Computed values

Task: estimate the HSE06 on r2SCAN geometries result for Fe_Al at an a-type edge threading dislocation in aluminum nitride (AlN) (P63mc, No. 186) (Burgers vector 1/3⟨11-20⟩, line along [0001], glide plane (1-100), core structure: 4 ring, one defect per 10.0 Å of line) (remark: the same calculation in r2SCAN missed its lab check in Si; the clean core has a lower form, which was corrected for; the core shifts or is rebuilt, so it depends on the defects' spacing).
Answer: defect–dislocation binding energy at midgap E_F, q = -1 at the core and q = 0 in the bulk, positive for attraction 1.09 eV, E_b to the dislocation (q = +1, E_b > 0 attractive) 1.29 eV, E_b to the dislocation (q = 0, E_b > 0 attractive) 0.71 eV and E_b to the dislocation (q = -1, E_b > 0 attractive) 1.66 eV

Q: What does r2SCAN give for P at the coincidence interface of Ir(111) with Ta-terminated WC-type TaN(0001) (most stable site, one solute atom per 1.02 nm², matched at 16:13 surface cells, rotated by 13.9°, TaN strained by 2.7% and 2.7%) (remark: an idealized interface, with no sites tried inside the TaN)?
A: The shortest P-Ir distance from the solute is 2.41 Å, the shortest P-Ta distance from the solute is 2.60 Å, the atoms-in-molecules (AIM) charge of the P solute atom is -0.07 e and the volume of the Voronoi polyhedron around the P solute is 13.3 Å3.

Task: estimate the PBEsol on rescaled r2SCAN geometries (VASP) result for Ge_Al at the (111) intrinsic stacking fault in aluminum phosphide (AlP) (F-43m, No. 216) (q = +1, with respect to the same defect in the bulk on the polar fault's low-energy side) (remark: not checked against measurements; uncertain by about 0.005 eV from the potential step across the fault).
Answer: segregation energy in a hexagonally stacked layer 0.4 Å from the fault centre towards the cation face 0.055 eV, site energy at 2.8 Å from the fault center toward the anion face (hexagonal stacking) 0.071 eV and site energy at 3.6 Å from the fault center toward the cation face (cubic stacking) 0.020 eV

Task: estimate the harmonic transition-state theory on rev-vdW-DF2 result for the elementary step Al(CH3)Cl2* → AlCl2* + CH3* on CoAl(110) with mixed Al/Co termination (remark: this method missed its lab check on barriers).
Answer: lg(k_fwd/s⁻¹) at 200 °C 7.1, lg(k_fwd/s⁻¹) at 300 °C 7.9, lg(k_fwd/s⁻¹) at 400 °C 8.5, log10 of the reverse rate constant in s⁻¹ at 300 °C, per site at unit coverages 5.2 and log10 of the reactive sticking coefficient at 300 °C 0.0

Task: estimate the B3LYP-D4/C-PCM result for the aqueous cleavage of the Sc-N bond of Sc(OH)2(H2O)-NHSc(OH)2(H2O) (a cluster model of ScN) by water (3 further explicit waters, in pure water, hydrolysis) (remark: this method missed its lab check; the metal has fewer neighbors than in many solids, so may react far more easily than its film; the metal may hold too few waters; ωB97M-V's barriers on metals are below measured ones; forms with a further bridge, which can be much lower, were left out).
Answer: free energy rise between the two structures that determine the ωB97M-V barrier (25 °C) 52.7 kJ/mol

Task: estimate the RPBE at r2SCAN's lattice result for Vac(Si)-N(C) in 4H-silicon carbide (4H structure, net charge -3, Cs-symmetric geometry).
Answer: average distance between the defect N atom and 3 neighboring Si atoms 1.770 Å

Task: estimate the RPBE//rev-vdW-DF2 result for SiH* dissociation to H* and Si* on the Cu(111) surface (remark: not checked against measurements).
Answer: reaction energy with each species adsorbed separately 0.30 eV

Q: What does a collision-limit estimate on ωB97M-V//PBE0-D3(BJ) give for the gas-phase reaction WF3Cl3 → WF2Cl3 + F (remark: not checked against measurements)?
A: The upper bound on log10(k∞/s⁻¹) at 200 °C is -24.2, the upper bound on log10(k∞/s⁻¹) at 300 °C is -16.9 and the upper bound on log10(k∞/s⁻¹) at 400 °C is -11.8.

Q: What does PBEsol give for polar orthorhombic (Pca21) Hf0.5Zr0.5O2 with Ge on 6.25% of the cation sites (polar-phase (111) in-plane lattice, ε_∥ = +1%, this phase in its lowest-energy epitaxial orientation, single quasirandom Hf15Zr15Ge2O64 supercell) (remark: not checked against measurements)?
A: The min(a_pc, b_pc, c_pc) is 5.025 Å, the length of the middle pseudocubic axis is 5.052 Å and the largest pseudocubic lattice parameter is 5.298 Å.

Q: What does LAK on r2SCAN geometries give for an In atom (bonded to 5 O at 2.04 to 2.26 Å) in amorphous In-Ga-Zn oxide (In:Ga:Zn = 3:1:2) (defect-free, quenched sample 4) (remark: such values missed their lab check, which had only other elements; a learned potential made the glass; the sign means little, as η is near 1)?
A: The indium-115 quadrupolar coupling C_Q is 224 MHz.

Q: What does RPBE//r2SCAN+rVV10 give for the removal of one surface atom as SiH2(g) on Si(100)-(2×1), with one H on each dimer atom, after adsorbing 1.7 HCl per nm² (1.18 nm² cell) (remark: not checked against measurements; a rebuilt layer, which a real surface needn't reach; an upper bound)?
A: The energy cost of removal at the easiest site found, with any ligands abstracted from the surface is 3.78 eV.

Q: What does ωB97M-V//ωB97X-D3(BJ) give for the gas-phase dissociation InMe(NHtBu)⁻ → In(NHtBu)⁻ + CH3 (remark: not checked against measurements)?
A: The ΔE_diss(0 K) is 2.35 eV.

Task: estimate the RPBE result for Mg2Ni3Si Laves phase (remark: not checked against measurements).
Answer: squared Drude plasma frequency (ħω_p)² along a 6.09 eV² and c-axis Drude plasma energy squared 24.0 eV²

Task: estimate the transition-state theory on HSE06-D3(BJ)//r2SCAN+rVV10 result for bis(cyclopentadienyl)cobalt adsorbed on model SiOCH: methylated a-SiO2, 2.8 Si-CH3 nm⁻², 1.4 OH nm⁻² (surface cell area 1.45 nm², p = 10 Pa) (remark: not checked against measurements; one patch of a glass that a learned potential made; the slab may have a lower form).
Answer: log10(θ) at adsorption-desorption equilibrium for the intact molecule, 250 °C, reactions ignored -6.9

Task: estimate the ωB97X-D3(BJ) result for gaseous SnF3Br (name: bromotrifluorotin).
Answer: Sn partial atomic charge (Hirshfeld) 0.82 e, Hirshfeld charge per F atom -0.26 e and Br partial atomic charge (Hirshfeld) -0.04 e

Q: What does RPBE-D3//r2SCAN+rVV10 give for O3 adsorbed on bare Ge(100), with buckled dimers (p(2×2)) (coverage 0.78 per nm², intact) (remark: the same calculation in r2SCAN+rVV10 missed its lab check; at best metastable, as a reacted form is lower in r2SCAN+rVV10)?
A: The E_ad (negative values indicate attraction to the surface) is -2.87 eV.